First-principles data

Q: What does r²SCAN give for ZrAuSn2 in P4/mmm?
A: The zz component of the Au electric-field-gradient tensor in its principal axis system is 13.8 ×10²¹ V/m² and the Au-site field-gradient asymmetry parameter is 0.00.

Q: What does r²SCAN give for MoZrHf in I4mm, no. 107?
A: The zz component of the Mo electric-field-gradient tensor in its principal axis system is 4.86 ×10²¹ V/m², the magnitude of the Mo quadrupole coupling constant is 2.59 MHz and the position of the highest-frequency peak in the molybdenum NQR spectrum is 0.776 MHz.

Task: estimate the r²SCAN result for Au2RhMg3Y3 in P-62m, no. 189.
Answer: zz component of the Au electric-field-gradient tensor in its principal axis system 7.18 ×10²¹ V/m², Au-site field-gradient asymmetry parameter 0.00, magnitude of the Au quadrupole coupling constant 95.0 MHz and position of the highest-frequency peak in the gold NQR spectrum 47.5 MHz

Q: What does r²SCAN give for MnCe2Na3S6 in C2/m, no. 12?
A: The zz component of the Mn electric-field-gradient tensor in its principal axis system is 0.72 ×10²¹ V/m², the Mn-site field-gradient asymmetry parameter is 0.25, the magnitude of the Mn quadrupole coupling constant is 5.73 MHz and the position of the highest-frequency peak in the manganese NQR spectrum is 1.70 MHz.